First-principles data

We ran DFT (r2SCAN) on an O atom (bonded to 1 In, 1 Ga and 2 Zn; 3.90 Å from the defect) at interstitial H (charge -1; as H on metal; nearest metals Zn at 1.7 Å, Zn at 1.8 Å, Ga at 3.0 Å, Ga at 3.0 Å and Zn at 3.2 Å) in amorphous form of InGaZnO₄ (remark: such values missed their lab check; a learned potential made the glass; usually not the lowest form at this charge; the sign means little, as η is near 1) and found that its quadrupole coupling C_Q of ¹⁷O is -1.48 MHz and its field-gradient asymmetry η is 0.92.